{"formula": "35 nm of Si with 3×10²⁰ cm⁻³ As on 5×10¹⁸ cm⁻³ B, after 0.05 s at 1250 °C with 5 times the interstitials", "xc": "Our DFT code (PBEsol)", "drive-in distance [nm]": 9.38, "sheet resistance Rsq [Ω/sq]": 153, "profile slope at xj [nm/decade]": 1.87, "surface concentration of electrically active dopant [10¹⁹ cm⁻³]": 24.6}
{"formula": "20 nm of Si with 5×10²⁰ cm⁻³ P on 1×10¹⁸ cm⁻³ In, after 0.0035 s at 1250 °C", "xc": "Our DFT code (PBEsol)", "drive-in distance [nm]": 7.92, "sheet resistance Rsq [Ω/sq]": 217, "profile slope at xj [nm/decade]": 0.960, "surface concentration of electrically active dopant [10¹⁹ cm⁻³]": 38.5}
{"formula": "35 nm of Si with 5×10²⁰ cm⁻³ As on 1×10¹⁷ cm⁻³ In, after 0.0085 s at 1235 °C", "xc": "VASP (r²SCAN) with the Fermi model", "drive-in distance [nm]": 6.16, "sheet resistance Rsq [Ω/sq]": 181, "profile slope at xj [nm/decade]": 0.703, "surface concentration of electrically active dopant [10¹⁹ cm⁻³]": 18.4}
{"formula": "Si:P (30 nm, 1×10²¹ cm⁻³) on Si:B (1×10¹⁸ cm⁻³) annealed 0.0086 s at 1250 °C with interstitial ratio CI/CI* = 0.48", "xc": "VASP (LDA)", "drive-in distance [nm]": 11.3, "sheet resistance Rsq [Ω/sq]": 139, "profile slope at xj [nm/decade]": 1.20, "surface concentration of electrically active dopant [10¹⁹ cm⁻³]": 41.8}